First-principles data

1. SrY4Se5 [R-3m]: r2SCAN lattice parameter a 4.141 Å, lattice constant c 50.57 Å, ρ 5.559 g/cm³, average nearest-neighbor distance ⟨d<sub>NN</sub>⟩ 2.901 Å, minimum first-shell distance around Sr 3.062 Å, longest Sr bond length in the first coordination shell 3.062 Å
2. FrK2Ag3Sb2 [R-3m]: PET-MAD-S 1.6 (machine-learned potential) lowest q = 0 optical phonon frequency ν<sub>opt</sub> (minus sign if imaginary) 39.01 1/cm
3. cubic Cs<sub>2</sub>PdH<sub>6</sub> [No. 225]: LDA lowest q = 0 optical phonon frequency ν<sub>opt</sub> (minus sign if imaginary) 61.23 1/cm
4. cubic Sc<sub>2</sub>Ni<sub>6</sub>B [No. 225]: LDA (remark: doubtful: the average over energy may be far from the value at the Fermi level itself, and can even change the other way) electronic DOS in a window of about ±0.2 eV centered on the Fermi energy 0.692 states/eV per atom